Q: What does PBEsol give for NiPt4Mo2Si5 [Pm, #6] (+2% uniaxial deformation along [001], cell otherwise fixed)?
A: The density of states within about 0.4 eV of the Fermi level is 0.469 states/eV per atom, the energy relative to the unstrained cell is 5.247 meV/atom and the uniaxial stress, positive in tension is 5.858 GPa.

Q: What does PBE+D3(BJ) give for Mo3NbS8 [P-6m2, #187] (+3% (0001) biaxial strain) (remark: doubtful)?
A: The density of states within about 0.4 eV of the Fermi level is 0.196 states/eV per atom.

Q: What does r2SCAN give for Ta3HfO8 [R-3, #148] (under 4.5 GPa pressure)?
A: The density of states within about 0.4 eV of the Fermi level is 0.604 states/eV per atom.

Q: What does PBE+D3(BJ) give for PtSSe [Cm] (Cm order)?
A: The density of states within about 0.4 eV of the Fermi level is 0.188 states/eV per atom and the energy relative to the P3m1 order is 2.300 meV/atom.

Q: What does LDA give for Pt10CaSr [P6/mmm, #191] (constrained to the BaSrPt10 lattice)?
A: The density of states within about 0.4 eV of the Fermi level is 0.765 states/eV per atom.

Task: estimate the LDA result for HfTi3Ge2Si6 [P2].
Answer: density of states within about 0.4 eV of the Fermi level 0.367 states/eV per atom

Task: estimate the WC result for MoHfCN [P-6, #174].
Answer: density of states within about 0.4 eV of the Fermi level 0.317 states/eV per atom

Task: estimate the LDA result for Co3HfSi4 [Pm, #6].
Answer: density of states within about 0.4 eV of the Fermi level 0.476 states/eV per atom

Q: What does r2SCAN give for VNb2Ti3N6 [Amm2, #38] (+3% (001) biaxial strain)?
A: The density of states within about 0.4 eV of the Fermi level is 0.462 states/eV per atom, the energy relative to the unstrained cell is 33.93 meV/atom and the mean in-plane stress, positive in tension is 17.86 GPa.

Q: What does PBE+D3(BJ) give for TaNbW2Se8 [P-6m2] (-1.5% uniaxial strain along [11-20])?
A: The density of states within about 0.4 eV of the Fermi level is 0.380 states/eV per atom, the energy relative to the unstrained cell is 2.547 meV/atom and the uniaxial stress, positive in tension is -2.561 GPa.

Task: estimate the r2SCAN result for IrRu2MoO8 [Imm2, #44] (under 10 GPa pressure).
Answer: density of states within about 0.4 eV of the Fermi level 0.379 states/eV per atom

Task: estimate the PBEsol result for BiZn [Pbca, #61].
Answer: density of states within about 0.4 eV of the Fermi level 0.151 states/eV per atom

Task: estimate the rev-vdW-DF2 result for covellite CuS.
Answer: density of states within about 0.4 eV of the Fermi level 0.343 states/eV per atom

Q: What does LDA give for Sn2CoCr [P2/m, #10]?
A: The density of states within about 0.4 eV of the Fermi level is 0.955 states/eV per atom, the spin polarisation near the Fermi level is -4.08 % and the largest spin moment on one atom is 2.260 μB.

Task: estimate the LDA result for Re2S3Te [Imm2] (on the lattice of W2S3Te).
Answer: density of states within about 0.4 eV of the Fermi level 0.573 states/eV per atom

Task: estimate the PBE+D3(BJ) result for WMo2VS8 [Pmm2] (+4.5% biaxial strain in the (001) plane, other dimensions held).
Answer: density of states within about 0.4 eV of the Fermi level 0.249 states/eV per atom, energy relative to the unstrained cell 28.32 meV/atom and mean in-plane stress, positive in tension 5.360 GPa